First-principles data

HSE06 hybrid DFT predicts that L12 TaRh3 in Pm-3m ([110], [001] shear strain component = +2.25%) has a calculated band gap of 0.00 eV.

r2SCAN meta-GGA predicts that Sr2CdPbTe4 in P2/m has a ΔE_f of -1.19 eV atom⁻¹.

r2SCAN meta-GGA gives Hf2Nb3V3S12 in P1 a maximum zone-centre vibrational frequency of the computational cell of 427.9 cm-1 and a formation energy referenced to the R-3 phases of HfNb3S6 and HfV3S6 of 7.012 meV atom⁻¹.

PET-OMat-S+D3(BJ) (machine-learned potential) gives Ba4CaSe5 in I4/mmm a polycrystalline shear modulus in the Voigt-Reuss-Hill approximation of 23.03 GPa, a Hill-averaged Young's modulus of 57.94 GPa, a single-crystal elastic constant C11 of 68.79 GPa, a single-crystal elastic constant C12 of 38.15 GPa, a single-crystal elastic constant C13 of 12.59 GPa and a single-crystal elastic constant C33 of 94.59 GPa.